Calculated properties

Within OFR2, a neutral titanium vacancy in cubic V2Ti (space group Fd-3m, no. 227) (24-atom cell) is found to have an electronic DOS in a window of about ±0.4 eV centered on the Fermi energy of 1.483 states/eV per atom.
Within DFT (r2SCAN), tetragonal Zn8V (space group I4/mmm, no. 139) is found to have a net spin moment of 0.2 μB per atom.